Computed values

An N atom (in C12H34N4Zr; bonded to 2 C and Zr; one of 2 alike) of reacted Zr(NEtMe)4 (turned into C12H34N4Zr (with H2 from the slab, on O)) on amorphous SiO₂ with a surface OH density of 4.1 nm⁻² (surface concentration Γ = 0.69 nm⁻²) was studied in r2SCAN+rVV10 (remark: one small patch, and a learned potential made the glass; the surface is metastable, as it has a lower form; other products may be lower), where its minimum bond distance r_min(N–C) equals 1.45 Å, its maximum N–C bond length equals 1.46 Å, its N-Zr bond distance equals 2.03 Å and its perpendicular height above the outermost heavy atom of the adsorbate-free substrate equals 2.0 Å.